DFT results

At the HSE06 level, MoZrHfN3 (No. 186) (remark: doubtful: it includes the strain energy of another functional's geometry) shows a formation energy per atom of -1.12 eV atom⁻¹. According to HSE06, CoPS (No. 31) (-1% uniaxial strain along [100]) has a first-shell P bond distance (max.) of 2.222 Å and a mean strain normal to the load axis of 0.217 %. According to PET-OMat-S (machine-learned potential), ZnMoTiHf (No. 216) has a formation energy per atom of -0.11 eV atom⁻¹. According to RPA@r2SCAN, TaTiSi2 (No. 71) (remark: doubtful: it includes the strain energy of another functional's geometry) has a formation energy per atom of -0.34 eV atom⁻¹. At the r²SCAN level, FrRbTiCl6 (F-43m) (remark: doubtful) shows a hole effective mass (harmonic mean over directions) of 2.135 m₀. At the r²SCAN level, Ta2O5 (No. 65) (+1.8% shear strain between [100] and [010]) shows a ΔE vs. the undeformed cell of 0.204 meV/atom and a shear stress of 0.263 GPa. At the PET-OMat-S+D3(BJ) (machine-learned potential) level, Ga2CoSe4 (No. 121) (-0.75% biaxial strain in the (001) plane) shows a highest Gamma-point phonon wavenumber of the calculated cell of 278.5 cm-1, a ΔE vs. the undeformed cell of 0.603 meV/atom and an average in-plane stress (σxx + σyy)/2 (tensile > 0) of -0.543 GPa. At the MS0 level, ScVB4 (Immm) (on the lattice of ScTaB4) shows a density of states within about 0.2 eV of the Fermi energy of 0.229 states/eV per atom. According to r²SCAN, Sc2CdO4 (No. 227) has a highest Gamma-point phonon wavenumber of the calculated cell of 639.4 cm-1. At the HSE06 level, GaLuY2N (No. 123) (remark: doubtful: it includes the strain energy of another functional's geometry) shows a formation energy per atom of -1.08 eV atom⁻¹. According to HSE06, BaP (No. 189) (on the lattice of CaP) has a calculated direct band gap of 0.629 eV. At the r²SCAN level, NaLiNb2O6 (R3) shows a mean electronic dielectric constant ε∞ of 3.938, a static refractive index n(0) averaged over directions of 1.984 and a Δn (ne − no) of -0.388. At the r²SCAN level, AuRb2Cs3Sb2 (No. 166) shows a CBM effective mass of 0.22 m₀. According to PET-MAD-S 1.6 (machine-learned potential), AuRb2Br (No. 225) (on the lattice of Cs2AuBr) (remark: without LO-TO splitting) has a highest Γ-point phonon frequency of 62 cm-1. At the HSE06 level, Hg2Cd2MgS5 (No. 44) shows a calculated direct band gap of 1.549 eV. At the HSE06 level, GaCuSTe (No. 24) shows a lattice parameter along the a axis of 5.677 Å, a cell parameter along the b axis of 5.775 Å, a lattice parameter c of 11.26 Å, a crystal density of 5.269 g/cm3, a ⟨dNN⟩ of 2.415 Å and a mean separation ⟨d⟩ between sulfur and its 4 closest neighbors of 2.361 Å.